DFT results

Crystal, Space group, System, Method, Remark, Highest phonon wavenumber at q = 0 (without LO–TO splitting) [cm^-1]
GeTaSi₂C₃Sn, "Cm, No. 8", -, PBEsol, without LO-TO splitting, 773
germanium(II) chloride, "P2₁2₁2₁, No. 19", -, rVV10, without LO-TO splitting, 255
KCu₃O₂, "P2, No. 3", -, r2SCAN, without LO-TO splitting, 687
Zr₄V₃CrGe₄, "C2/m, No. 12", -, PBEsol, without LO-TO splitting, 311
CsKSe, "P4₂/mmc, No. 131", -, HSE06, without LO-TO splitting, 116
YTiB₄, "P6/mmm, No. 191", -, PBEsol, without LO-TO splitting, 805
Fe₂Ga, "I4/mcm, No. 140", -, SevenNet-l3i5 (machine-learned potential), without LO-TO splitting, 374
Cd₂Sn₂As₂BiSb, "C2, No. 5", P = 1 GPa, SevenNet-l3i5+D3(BJ) (machine-learned potential), doubtful: it relaxed to a cell whose proportions differ from the given one's by over 8%; without LO-TO splitting, 204